Computed values

Q: What does a dielectric-dependent hybrid + spin-orbit coupling give for the junction between LaScO3 and KxAg1−xTaO3 (x = 0.5), strained to NdScO3 (001) (remark: this method failed a lab check: barrier for electrons)?
A: The electron barrier from the first layer into the second is -2.370 eV.

Task: estimate the HSE06 + spin-orbit coupling result for GaAs0.0625P0.9375/In0.1875Al0.125Ga0.6875P on GaAs0.125P0.875(110).
Answer: electron barrier from the first layer into the second -0.165 eV, hole barrier from the first layer into the second 0.018 eV, calculated first layer's gap 2.176 eV and calculated second layer's gap 2.028 eV

Q: What does HSE06 + spin-orbit coupling give for the junction between MgTe and HgxCd1−xTe (x = 0.125), strained to CdTe (001)?
A: The electron barrier from the first layer into the second is -1.196 eV, the hole barrier from the first layer into the second is -0.726 eV, the calculated first layer's gap is 2.935 eV and the calculated second layer's gap is 1.013 eV.

Task: estimate the HSE06 + spin-orbit coupling result for the junction between AlSb and Al0.5625Ga0.4375As0.0625Sb0.9375, strained to InAs (001).
Answer: electron barrier from the first layer into the second -0.005 eV, hole barrier from the first layer into the second -0.158 eV, calculated first layer's gap 1.419 eV and calculated second layer's gap 1.256 eV